DFT results

Q: What does PBEsol give for L21 VFe$_{2}$Al (remark: doubtful)?
A: The D(E) averaged from about 0.2 eV below to about 0.2 eV above E$_{F}$ is 0.094 states/eV per atom.

Q: What does PBE give for Ge$_{2}$ZrTiO$_{8}$ (P-42m)?
A: The volume is 10.6 A^3/atom.

Q: What does HSE06 give for bismuth manganese trioxide (BiMnO$_{3}$) (C2/m)?
A: The net magnetization is 0.00 μB/atom.
Measurements on BiMnO3 (perovskite) find a saturation moment per atom of 0.72 μB.

Q: What does SevenNet-l3i5+D3(BJ) (machine-learned potential) give for antifluorite Rb2S (Fm-3m)?
A: The enthalpy of formation is -1.13 eV/atom.
In the lab, Rb2S (Fm-3m) shows a formation enthalpy of -83.2 kcal/mol, or -1.2 eV/atom (298 K).